Calculated properties

| crystal | case | method | remark | stable charge state q at EF = EV (4H-SiC) [e] | q(EF = EC), 4H-SiC [e] |
|---|---|---|---|---|---|
| C on Si's site with added H near the interface of nitrided SiO2 on 4H-SiC(11-20) | 6.8 Å deep in the 4H-SiC, measured from interface 1 | HSE06 | one site in one model; shallow levels aren't counted; the passivant doesn't stay bonded at the defect | 1 | -1 |